Calculated properties

## MgVAs2 (P63/mmc), Ag substituting for Mg, 1 in 8
DFT-PBE results
lattice parameter a: 3.527 Å
lattice constant c: 13.61 Å
average bond length at the dopant site (6 nearest neighbors): 2.799 Å
volume change per atom: 0.531 %

## ScAlO$_3$ (R3c, rhombohedral), neutral Al vacancy (V$_{\mathrm{Al}}$), 40-atom cell, from the pure elements
DFT-PBEsol results
defect formation energy: 12.38 eV

## t-Te, (0001) face, 17.9 Å film
DFT (r2SCAN) results
computed bandgap: 0.00 eV
measured: bulk Te (P3121): band gap = 0.33 eV

## HfTaZr$_2$Nb$_4$W$_4$ (Pmm2, orthorhombic)
DFT-PBEsol results
volume: 18.5 Å3/atom

## B19 MoIr (Pmma, orthorhombic), (110) face, 7.1 Å film
DFT-PBE results
mean nearest-neighbour distance: 2.594 Å
vertical distance between the film's topmost and bottommost nuclei: 5.572 Å
shortest interatomic distance: 2.570 Å

## WNbO4 (Cmmm), (010) surface, 3.5 Å film
DFT-PBEsol results
specific surface energy: 1.41 J m-2

## hexagonal graphite (C), atomically thin sheet, 3 layers
rVV10 results
mean nearest-neighbour distance: 1.427 Å
out-of-plane distance between the outermost atoms: 6.800 Å
average spacing between neighboring layers: 3.400 Å

## ScAlN2 (P-4m2)
DFT-PBE results
maximum phonon frequency at Γ (simulation cell): 650.3 cm^-1